We ran DFT-r2SCAN on Cr2CoRu (Pmmm) and found that its average Bader volume of Cr is 11.2 Å^3, its average Bader volume of Co is 12.0 Å^3 and its average Bader volume of Ru is 16.9 Å^3.
We ran r²SCAN+U on NaLa2CoO6 (No. 14) and found that its absolute value of eQV_zz/h at the lanthanum nucleus is 46.5 MHz, its highest La NQR frequency is 9.72 MHz, its zz component of the Co electric-field-gradient tensor in its principal axis system is 16.4 ×10²¹ V/m², its ηQ(Co) is 0.29, its absolute value of eQV_zz/h at the cobalt nucleus is 166 MHz and its highest Co NQR frequency is 35.4 MHz.